First-principles data

Calculations on Ca23HgSb8(BO3)8 (space group P1) with r²SCANh yield an E_form of -2.53 eV per atom.